DFT results

According to DFT-PBE, the iron cadmium oxide Fe₅CdO₈ (F4̄3m) (external pressure of 6 GPa) has an a of 8.525 Å, a mass per unit volume of 5.572 g cm⁻³, an avg. NN distance rNN of 1.977 Å, a shortest Cd–neighbor distance in the first coordination shell of 2.089 Å, a maximum distance from Cd to its first-shell neighbors of 2.089 Å and a volumetric change of -3.500 %.
According to DFT-PBEsol, the strontium hafnium titanium oxide Sr₂HfTiO₆ (Amm2) (ε_biax = +3% in the (001) plane, all other strains zero) (remark: doubtful) has a harmonic mean of the directional hole effective masses of 1.669 m_0.
According to DFT-PBE, Ga₇P₄As₂Sb (R3m) (uniaxially strained by -0.75% along [0001]) has a volume per atom of 23 Å³/atom.
According to DFT-PBEsol, ScAlO₃ (scandium orthoaluminate) (R3) (biaxially strained by -1.5% in the (0001) plane) has a strain perpendicular to the (0001) plane of 1.190 %.
According to optB88-vdW, alpha-aluminum(III) oxide (biaxially strained by -3.6% in the (0001) plane) has a harmonic mean of the directional hole effective masses of 1.208 m_0, a strain energy of 39.80 meV/atom and a mean biaxial stress (tension positive) of -21.17 GPa.
According to WC, Ge2ZrTiO6 (Fm-3m) (remark: doubtful) has a harmonic mean of the directional hole effective masses of 1.593 m_0.
According to HSE06@PBE, SiGe₅N₈ (Pm) (uniaxially strained by -0.5% along [010]) has a calculated band gap of 4.0 eV.
At the DFT-PBEsol level, Hf₂TaGeO₈ (Pmm2) shows an a of 3.512 Å, a lattice parameter b of 3.518 Å, a lattice parameter c of 10.36 Å, a mass per unit volume of 9.578 g cm⁻³, an avg. NN distance rNN of 2.005 Å and a shortest O–neighbor distance in the first coordination shell of 1.938 Å.
At the DFT-r2SCAN level, TiSiC₂ (P6̄m2) (remark: doubtful: it includes the strain energy of another functional's geometry) shows a formation energy of 0.2 eV/atom.
According to DFT (LDA), ZnAl₂P₂I₂ (R3m) (external pressure of 4 GPa) has a density of states within about 0.4 eV of the Fermi energy of 0.312 states/eV per atom.
According to DFT (LDA), CdS (cadmium monosulfide) (P6₃mc) (ε_biax = +1% in the (101̄0) plane, all other strains zero) has a calculated band gap of 0.8 eV. As measured, unstrained CdS (sphalerite, F-43m) has a band gap of 2.4 eV.
At the LAK level, the Th-Ir-Al compound ThIrAl (P6̄2m) (remark: doubtful: it includes the strain energy of another functional's geometry) shows a formation energy of -1.1 eV/atom.
According to HSE06@PBE, the tin hafnium oxide SnHf₃O₈ (P3m1) (biaxially strained by -3% in the (101̄0) plane) has a calculated direct gap Eg,dir of 5.527 eV.
According to DFT-PBE, SnTiO4 (Cmmm) has a mass per unit volume of 5.477 g cm⁻³, an avg. NN distance rNN of 2.001 Å, an a of 6.706 Å, a lattice parameter b of 6.730 Å, a lattice parameter c of 3.098 Å and a mean bond length between the Sn site and its 6 nearest neighbours of 2.082 Å.
According to optB88-vdW, BaPCl (I4mm) (remark: without LO-TO splitting) has a highest phonon wavenumber at q = 0 (without LO–TO splitting) of 318 cm^-1.
According to HSE03, a sheet of BiAsSe2Te (-2% biaxial strain in its plane) (remark: doubtful) has an ionisation energy of 6.0 eV.
According to PBE+D3(BJ), ScAsSe₂Te (R3m) has a wavenumber of the lowest-lying optical phonon at the Brillouin zone centre (negative if imaginary) of 55.55 cm^-1.
According to PBE+D3(BJ), Cd₂STe (P3m1) (P3m1 chemical order, 38% hetero-pairs) (remark: doubtful: the gap is so narrow that the bands may be crossed or inverted) has a calculated band gap of 0.0 eV.
According to PET-OMAD-S+D3(BJ) (machine-learned potential), epsilon-indium(II) selenide (P6̄m2) (ε_biax = -2.4% in the (0001) plane, all other strains zero) has a wavenumber of the lowest-lying optical phonon at the Brillouin zone centre (negative if imaginary) of 20.98 cm^-1.
At the DFT-r2SCAN level, Li2VNbO6 (R-3) shows a c33 of 308.5 GPa, a c44 of 117.8 GPa, a νH of 0.212, a longitudinal wave speed cL in a polycrystal of 8.421 km s⁻¹, a shear sound speed (polycrystalline) of 5.093 km s⁻¹ and a θD from elastic constants of 782.5 K.
According to DFT-PBEsol, Zn₂STe (P3m1) has a mass per unit volume of 5.139 g cm⁻³, an avg. NN distance rNN of 2.402 Å, an a of 4.038 Å, a lattice parameter c of 6.646 Å and a mean bond length between the Zn site and its 4 nearest neighbours of 2.485 Å.
According to PBEsol+D3, the cesium barium lead chloride Cs₂BaPbCl₆ (P4/mmm) has a formation energy of -2.2 eV/atom.
According to PET-OMat-S (machine-learned potential), the Au-Cu-In-Bi compound AuCuInBi (P3m1) has a formation energy of 0.0 eV/atom.
According to DFT-PBEsol, Ni4AgCuSn2 (R-3m) (+1.5% biaxial strain in the (10-10) plane) has a density of states within about 0.2 eV of the Fermi energy of 0.584 states/eV per atom.
According to LAK, the scandium indium gallium nitride Sc₂InGa₂N₅ (R3̄m) has a harmonic mean of the directional hole effective masses of 0.760 m_0.
At the DFT-PBE level, BeCdSi₂P₄ (I4̄) (remark: without LO-TO splitting) shows a highest phonon wavenumber at q = 0 (without LO–TO splitting) of 510 cm^-1.
According to DFT-PBE, HfZrS₃O (Imma) (Imm2 chemical order, 36% hetero-pairs) has a mass per unit volume of 5.308 g cm⁻³, an avg. NN distance rNN of 2.313 Å, an a of 6.904 Å, a lattice parameter b of 8.684 Å and a lattice parameter c of 7.971 Å.
At the PBE+D3(BJ) level, Mg₃H₄Se₅ (P3̄m1) shows a volume per atom of 18 Å³/atom.
According to DFT-PBE, YIn3N4 (Pmmm) has a calculated band gap of 0.0 eV.
At the DFT-PBE level, La₂AsN (P4/mmm) shows a formation energy of -1.1 eV/atom.
At the DFT-PBEsol level, In₂PSb (R3̄m) (ε_biax = +3% in the (0001) plane, all other strains zero) shows an avg. NN distance rNN of 2.859 Å, a shortest P–neighbor distance in the first coordination shell of 2.781 Å and a maximum distance from P to its first-shell neighbors of 2.781 Å.
According to PET-OMAD-S (machine-learned potential), Nb3Ti2Si3 (P63/mcm) has a formation energy of -0.8 eV/atom.